Calculated properties

r2SCAN+rVV10 run on bare Cu(111) slab, reaction [C2H3O2]* + AlMe2(OiPr) → Me* + [C2H3O2]AlMe(OiPr)* (AlMe2(OiPr) = isopropoxodimethylaluminium) at a full inhibitor layer of acetic acid (bound by AcOH → C2H3O2* + ½ H2; 6.7 per nm²), less one molecule per cell,, 1.48 nm² of surface per supercell finished: dTS(Al–O), reacting atoms = 2.19 Å, dTS(Al–C), reacting atoms = 2.17 Å, dTS(C–Cu), reacting atoms = 2.24 Å